Within r²SCAN, Zr2Pd2InBi (space group I-42d, no. 122) (T = 300 K) is found to have a phononic part of the thermal conductivity of 7.6 W m-1 K-1, a lattice thermal conductivity κ_pure of isotopically pure material of 7.7 W m-1 K-1, a κph with boundary scattering for 100 nm grains of 3.7 W m-1 K-1, a phonon thermal diffusivity Dph of 4.2 mm²/s, a heat capacity at constant volume (Cv) of 1.80 MJ/(m³ K) and a heat-capacity-weighted anharmonic phonon linewidth as a percentage of frequency of 0.63.
Zr3N2 (space group Immm, no. 71) was studied in r²SCAN, where its mean Zr on-site force constant equals 218 N/m and its mean N on-site force constant equals 191 N/m.